## substitutional Si on the Hf site in the TiN(111)/m-HfO2(001)/TiN(111) metal–insulator–metal stack, 2.4 Å from the electrode's outer plane at interface 1, at a site bonded to 6 O, 6.3×10¹³ per cm²
PBEsol results
remark: one site in one model; the defect moves or rebonds away from this site
number of electrons transferred from the defect to the electrode (Bader): -0.09
net Bader charge of the Si atom: 1.66 e